Cu7ZnTa7TcN16 (space group C2/m) | DFT (r2SCAN) | density: 8.81 g/cm³ | energy above competing phases: 151 meV/atom | cohesive energy: 5.82 eV/atom
Rb4Sr2ZrNbO7N (space group P1) | a fit to the RPA's screening (on r²SCAN's bands) | inverse range of the screening: 1.30 Å⁻¹
Zr3Si2 (space group P4/mbm) | DFT (r2SCAN) | mean energy of a set of vacancies: 2.53 eV
BaMg₅Nb₅O₁₇(PO₄) (space group P1), non-spin-polarized | r²SCANh | formation energy: -2.93 eV/atom
La2Ir (space group R-3m) | DFT (r2SCAN) | magnetic moment: 0.14 μB/atom
Ti₂W₃N₆ (space group P6₃/mcm) | DFT (r2SCAN) | density: 10.48 g/cm³ | energy above competing phases: 85 meV/atom | cohesive energy: 6.66 eV/atom | states at Fermi level: 0.18 per eV per atom
Ni₈Ge₇Si (space group Pm) | DFT (r2SCAN) | volume: 13.1 Å³/atom
Al₇Si₄As₇ (space group P3m1) | DFT (r2SCAN) | density: 3.42 g/cm³ | energy above competing phases: 34 meV/atom | cohesive energy: 4.00 eV/atom
ThMo₆Se₃S₅ (space group R3) | hybrid DFT (HSE06) | calculated least direct gap: 1.55 eV
chromium(III) arsenite (space group Pnma) | r²SCAN+U | bulk modulus: 164 GPa
Ni₈Pt₈B (space group I4/mmm) | DFT (r2SCAN) | volume: 12.9 Å³/atom
Li2PbTeO6 (space group C2) | r²SCAN+rVV10 | shear modulus: 36.7 GPa | Young's modulus: 95.8 GPa
RbZr₂Ir₃Pt₂Al₂As₂ (space group P3̄m1) | DFT (r2SCAN) | formation energy: -0.94 eV/atom
BeSe (space group P63mc), (11-20) surface | r²SCAN+rVV10 | surface energy: 0.65 J/m2
V₃Re₄N₆ (space group P6̄m2) | DFT-PBEsol | formation energy: -0.68 eV/atom
ScAuGe (space group F-43m), (311) surface | DFT (r2SCAN) (remark: may be polar) | surface energy: 1.53 J/m2
Pb₂GaTaO₆ (space group R3), Va_O⁰, O-rich limit | DFT (r2SCAN) | formation energy: 4.94 eV
Ni2SiO4 (space group Fd-3m) | hybrid DFT (HSE06) | calculated band gap: 4.94 eV
TmHfN₂ (space group P6₃/mmc) | DFT (r2SCAN) | bulk modulus: 230 GPa
cesium auride (space group Cmmm) | r²SCAN+rVV10 | calculated least direct gap: 0.66 eV
ε1-copper germanide (space group Pmmn), (001) face | DFT (r2SCAN) | work function: 4.62 eV [experiment: Cu3Ge (Pmmn): work function 4.47 eV (epitaxial film on sapphire, average value, Kelvin probe force microscopy)]
monoclinic perovskite bismuth scandate | hybrid DFT (HSE06) | calculated least direct gap: 4.05 eV | calculated band gap with spin-orbit coupling: 3.62 eV
Ba₃ThS₇ (space group Imm2) | r²SCAN+rVV10 | density: 4.65 g/cm³ | energy above competing phases: -7 meV/atom | cohesive energy: 5.17 eV/atom
TiWCo₂Ge₂ (space group I4̄2d), (110) face | DFT (r2SCAN) (remark: on (110), N next to Co and Ti, H to Co and W) | energy of NH3's fragments side by side in r2SCAN: -1.79 eV
AgPaO₃ (space group R3̄c), (112̄0) face | DFT (r2SCAN) | surface energy: 1.05 J/m2
Lu₂InSi₂ (space group P4/mbm), (210) face | DFT (r2SCAN) | work function: 4.08 eV
Sr₃Pd₄H₁₂ (space group Im3̄m) | DFT (r2SCAN) | shear modulus: 43 GPa | Young's modulus: 110 GPa
Sr₃GeO (space group Pnma), (001) face | DFT (r2SCAN) (remark: perhaps lowered by a distortion) | surface energy: 0.64 J/m2
La2Pd6Cu (space group Fm-3m), (111) surface | RPBE (remark: on (111), nearest to La and Pd) | energy of CO2's fragments side by side in RPBE: -0.07 eV
K₃Ir₉In₃Sn₈ (space group P6̄m2) | r²SCAN+rVV10 | density: 9.38 g/cm³ | energy above competing phases: 87 meV/atom | cohesive energy: 4.84 eV/atom | states at Fermi level: 0.67 per eV per atom
lanthanum monosilicide (space group Cmcm), (010) face | DFT (r2SCAN) (remark: on (010), with the saddle 0.06 eV below the gas) | barrier to splitting gaseous N2 in r2SCAN: 0.00 eV
Lu₂Hf₃ (space group Cmme) | DFT (r2SCAN) (remark: the magnetic order is undecided) | magnetic moment: 0.06 μB/atom